## iron–antimony neutral-atom pair in isolation, lowest unrestricted SCF solution located
scalar-relativistic LDA results
remark: unlike r2SCAN's
net unpaired electron count at an internuclear distance of 0.6 Å: 1
net unpaired electron count at an internuclear distance of 1 Å: 1
net unpaired electron count at an internuclear distance of 1.3 Å: 1
net unpaired electron count at an internuclear distance of 1.4 Å: 1
net unpaired electron count at an internuclear distance of 1.8 Å: 1
net unpaired electron count at an internuclear distance of 2 Å: 3

## CHCOH/Ni(111) adsorption system
detailed balance with unit sticking on RPBE//rev-vdW-DF2 results
remark: the same calculation in rev-vdW-DF2 missed its lab check on binding energies
base-10 logarithm of the desorption rate constant in s⁻¹ at 200 °C: -6.3
base-10 logarithm of the desorption rate constant in s⁻¹ at 300 °C: -2.1
base-10 logarithm of the desorption rate constant in s⁻¹ at 400 °C: 0.8

## low-density amorphous InGaZnO4 (5.53 g/cm³), Zn atom (bonded to 4 O at 1.94 to 2.04 Å) (the highest in coupling of 3 such), non-defective cell, melt-quench realization 1
LAK on r²SCAN geometries results
remark: such values missed their lab check; a learned potential made the glass
⁶⁷Zn quadrupole coupling constant (C_Q): 22.9 MHz

## yttrium–indium neutral-atom pair in isolation, lowest unrestricted SCF solution located
scalar-relativistic r²SCAN results
net unpaired electron count at an internuclear distance of 2.2 Å: 2

## sapphire (aluminum oxide), O monovacancy complexed with a Ge atom occupying an Al lattice site, lowest-energy configuration for each charge state
HSE results
remark: not checked against measurements
(1+/0) thermodynamic transition level above the valence band edge: 5.74 eV
pressure coefficient of the (+1/0) transition level relative to the valence band maximum: 25 meV/GPa
pressure coefficient of the (+1/0) transition level relative to the conduction band, as depth below the CBM: 26 meV/GPa

## amorphous mixed oxide of indium, gallium and zinc in the atomic proportions 1:3:2, O atom (bonded to 2 In and 1 Ga; 2.79 Å from the defect) at an O vacancy holding two H (charge +2; as one H on metal and a hydroxyl; the missing O was bonded to 1 In, 1 Ga and 2 Zn; nearest metals Ga at 1.7 Å, Zn at 2.1 Å, Zn at 2.3 Å, In at 2.8 Å and Ga at 3.5 Å)
r²SCAN results
remark: not checked against measurements; a learned potential made the glass; without the cell's charged background, about 0.2 eV higher per unit of positive charge; with the core hole its sign may differ
initial-state O 1s core-level binding energy shift relative to the O average in the defect-free film: 0.21 eV
initial-state O 1s core-level binding energy shift relative to the same atom in the defect-free structure: 0.15 eV

## Me2AlCl on Si(111) whose top Si atoms each carry one F, molecular adsorption, coverage 0.87 nm⁻²
CCSD(T)-corrected RPA+rSE//r²SCAN+rVV10 results
remark: not checked against measurements; an idealized termination; counts from the monomer, though the vapour can be largely dimers; at best metastable, as a reacted form is lower in r2SCAN+rVV10
Ead (negative values indicate attraction to the surface): -0.42 eV

## gaseous CoOF, name: fluorooxocobalt
B2GP-PLYP-D3(BJ)//ωB97X-D3(BJ) results
remark: not checked against measurements; a ground state's spin is unsure
adiabatic ionization energy: 12.00 eV

## breakdown of Ir(CH2CHCH)(CO)3 already adsorbed on iridium (111) into Ir(CO)3* and CH2CHCH*
rev-vdW-DF2 results
transition-state Ir–C bond length for the bond being broken: 2.36 Å
abs(ν_imag) at the TS, rigid slab: 130 1/cm
net Bader charge on the adsorbate in the activated complex: -0.38 e
zero-point energy correction to the forward activation energy: -0.06 eV

## 12.5 cat.% Ce-doped tetragonal ZrO2 (P42/nmc), dopants filling adjacent cation planes in turn normal to the polar-phase b axis, Zr28Ce4O64 supercell, zero stress
r²SCAN+rVV10 results
average Z*_Born(Ce): 5.42 e
average Z*_Born(Zr): 5.51 e
average Z*_Born(O): -2.75 e

## a 2-atom Au cluster on bare TiN(111), ending in Ti, unreacted with the surface
GGA-PBEsol results
remark: the same calculation in r2SCAN+rVV10 missed its lab check; the program warned about an electronic state; the slab's magnetism may be an artefact
energy of the heaped or upright form less the flat-lying form: 2.65 eV

## (11-20)-oriented α-AlF3, reaction Al* + F* + SiCl4(g) → AlCl* + SiFCl3(g) at a top Al atom (originally bonded to 5 F), 1.39 nm² surface cell
RPBE//r²SCAN+rVV10 results
remark: not checked against measurements
ΔE of ligand uptake: -0.09 eV

## hydrolytic cleavage of the silicon–oxygen bond of the SiO2 model compound SiF3-OSi(OH)2F by H2O in an aqueous medium, associative mechanism, in pure water, 3 extra water molecules treated explicitly
ωB97M-V/SMD//B3LYP-D4 results
remark: this method missed its lab check; in ωB97M-V/SMD it lies below a neighboring minimum, so is no barrier from that side
ΔG(TS3, H transfer) vs. separated reactants at 25 °C: 19.3 kJ/mol

## Cl-loss channel forming SiHCl2⁻ in DEA to gaseous SiHCl3
ωB97M-V//ωB97X-D3(BJ) results
remark: not checked against measurements
thermodynamic threshold (T = 0 K): 2.36 eV

## gaseous RuClBr⁺, quartet, cation of: bromochlororuthenium
ωB97X-D3(BJ) results
harmonic wavenumber of normal mode 1 of 3 in order of increasing frequency: 95 1/cm
harmonic wavenumber of normal mode 2 of 3 in order of increasing frequency: 352 1/cm
harmonic wavenumber of normal mode 3 of 3 in order of increasing frequency: 486 1/cm

## the gas-phase ligand exchange ReF6 + Si2H6 → ReHF5 + SiH3SiH2F
PW6B95-D3(BJ)//ωB97X-D3(BJ) results
remark: not checked against measurements; strong spin-orbit coupling is left out
enthalpy change from reactants to products at 298 K: -30.3 kJ/mol

## gaseous Se(OH)2, name: dihydroxoselenium
ωB97M-V without VV10//ωB97X-D3(BJ) results
permanent dipole moment (PDM): 0.15 D

## H-loss channel forming TaCl3⁻ in DEA to gaseous TaHCl3
CCSD(T)//ωB97X-D3(BJ) results
remark: not checked against measurements; a ground state's spin is unsure
thermodynamic threshold (T = 0 K): 1.49 eV

## otherwise clean Ge(001)-2×1 with its in-plane lattice constant strained by +1.5%, reaction BH2* → BH* + H* (decomposition of an adsorbed fragment; the group's H moves to a surface Ge atom that is three or more bonds from its site, and its B atom bonds to a surface Ge atom that is bonded to its site) at the two atoms of one dimer (Ge-BH2 and Ge-H), 2.64 nm² surface cell
transition-state theory on r²SCAN+rVV10 results
remark: this method missed its lab check on barriers; the surface rearranged as it relaxed
log10(k/s⁻¹) at 300 °C: -1.2
log10(k/s⁻¹) at 400 °C: 0.9
log10(k/s⁻¹) at 500 °C: 2.5

## pristine NiAl (110) facet, O atom (bonded to N, and to Al of the surface) of intact adsorbed NO, adsorbed at a surface density of 1.08 × 10¹⁴ per cm²
r²SCAN on r²SCAN+rVV10 geometries results
initial-state Bader charge of O (no core hole): -0.83 e
Bader charge of O with the core hole (hole charge included): -0.57 e
number of electrons gained by the adsorbate on core-hole formation from Bader analysis, which overestimates the charge transfer: 0.70

## polar orthorhombic (Pca21) Hf0.5Zr0.5O2 with La on 6.25% of the cation sites and compensating vacancies on 1.56% of the O sites, (111) film at +1% biaxial strain, one quasi-random Hf15Zr15La2O63 cell, lowest unconstrained path found for polarization reversal in 32 formula units
r²SCAN+rVV10 results
transition-state volume per cation: 34.40 Å³
calculated VBM–CBM gap (at the transition state): 4.18 eV

## oxygen vacancy with incorporated fluorine near the interface between amorphous SiO2 and the amorphous InGaZnO4 beneath it, distance from interface 1 into the amorphous SiO2: 5.6 Å
r²SCAN results
remark: one site in one model; includes a wider rearrangement of the stack; not checked against measurements
binding energy (positive if bound) relative to interstitial F 3.8 Å into the amorphous SiO2, Fermi level at the VBM of amorphous InGaZnO4: 3.20 eV

## amorphous mixed oxide of indium, gallium and zinc in the atomic proportions 1:3:6, O atom (bonded to 1 In, 1 Ga and 2 Zn; 2.82 Å from the defect) at an O vacancy holding two H (charge 0; as two H on metals; the missing O was bonded to 1 In, 1 Ga and 2 Zn; nearest metals Ga at 1.8 Å, Zn at 1.8 Å, Zn at 2.5 Å, In at 2.9 Å and Zn at 3.5 Å)
r²SCAN results
remark: such values missed their lab check; a learned potential made the glass; includes a lasting rearrangement of the glass
nuclear quadrupole coupling constant C_Q of ¹⁷O: 2.65 MHz
ηQ: 0.57

## orthorhombic platinum silicide (Pnma), slip on (010) with slip vector [100], spacing of the two atomic layers either side of the cut: 1.80 Å, lattice constants in the order b < a < c
r²SCAN results
remark: not checked against measurements
unstable SFE with out-of-plane relaxation only: 1800 mJ/m²
normalised shear displacement at the peak of the γ-line, out-of-plane relaxation only: 0.34
ideal shear strength (atoms relaxed only normal to the slip plane): 15.21 GPa